Calculated properties

Crystal & System & Theory & Remark & Donor level (1+/0) below E$_c$ [eV] & Acceptor level (0/1−) below E$_c$ [eV] & Donor level (1+/0) above E$_v$ [eV] & Acceptor level (0/1−) above E$_v$ [eV] \\
\hline
N_O in low-density a-InGaZnO$_4$ (4.75 g/cm³) & O site, original bond lengths 1.82 Å (Ga), 2.06 Å (In), 2.11 Å (In) & HSE & a learned potential made the glass; not checked against measurements, and a related check on crystals missed; a single hole may be bound too weakly; one site in one model & 0.93 & 0.40 & 1.79 & 2.31 \\